Task: estimate the transition-state theory on r²SCAN+rVV10 result for the reaction GeH4(g) + H* → GeH3* + H2(g) (exchange with a surface group; the molecule's Ge atom gives one of its own H atoms to the leaving group, and takes the surface's) at a surface Si atom on H-covered Si(001)-2×1, with one C atom just under the site (2.36 nm² cell) (remark: not checked against measurements).
Answer: base-10 logarithm of the per-site rate (s⁻¹, per free site) of barrier crossing from the gas at 1 Torr and 400 °C -9.2, base-10 logarithm of the per-site rate (s⁻¹, per free site) of barrier crossing from the gas at 1 Torr and 600 °C -5.8, base-10 logarithm of the per-site rate (s⁻¹, per free site) of barrier crossing from the gas at 1 Torr and 800 °C -3.7 and base-10 logarithm of the per-site rate (s⁻¹, per free site) of barrier crossing from the gas at 1 Torr and 1000 °C -2.2

Q: What does transition-state theory on HSE06-D3(BJ)//r²SCAN+rVV10 give for the reaction O-H* + Si(nBu)(OH)3 → O-Si(nBu)(OH)2* + H2O (Si(nBu)(OH)3 = butyltrihydroxysilane) on a-Al2O3 (7.2 OH/nm²) (at a gas pressure of 10 Pa, in a 1.11 nm² simulation cell) (remark: r2SCAN+rVV10 missed its lab check on sticking probabilities; a lower path may exist; one patch of a glass that a learned potential made; the saddle covers only part of the step; the slab has a lower form; with estimated vibrations)?
A: The log10 of the site-normalised net rate (s⁻¹) at 150 °C, parallel reactions not considered is -1.6, the log10 of the site-normalised net rate (s⁻¹) at 250 °C, parallel reactions not considered is 1.1, the log10 of the site-normalised net rate (s⁻¹) at 350 °C, parallel reactions not considered is 1.8 and the log10 of the site-normalised net rate (s⁻¹) at 450 °C, parallel reactions not considered is 0.9.

Task: estimate the rev-vdW-DF2 with spin-orbit coupling result for AbC AcB-stacked antiparallel bilayer SnS2 (-4% equibiaxial strain, bottom-up stacking notation, uppercase anions) (remark: not checked against measurements).
Answer: valence band edge relative to the vacuum level above the top surface (at 0.19 of the distance from Γ to M) -6.532 eV, fraction of the VBM probability density in layer 1 from the bottom 56 %, fraction of the VBM probability density in layer 2 from the bottom 44 %, CBM energy at the M point referenced to the top-surface vacuum level -5.336 eV, layer-resolved CBM weight (layer 1, numbered bottom to top) 40 % and layer-resolved CBM weight (layer 2, numbered bottom to top) 60 %

Task: estimate the harmonic transition-state theory on optB88-vdW//rev-vdW-DF2 result for Ni(CH2CHCH2)* dissociation to Ni(CH2CHCH)* + H* on the NiAl(110) surface exposing both Al and Ni (remark: the same calculation in rev-vdW-DF2 missed its lab check on barriers).
Answer: base-10 logarithm of the forward reaction rate constant in s⁻¹ at 200 °C -1.2, base-10 logarithm of the forward reaction rate constant in s⁻¹ at 300 °C 1.1, base-10 logarithm of the forward reaction rate constant in s⁻¹ at 400 °C 2.7 and log10 of the reverse rate constant in s⁻¹ at 300 °C, per site at unit coverages 6.5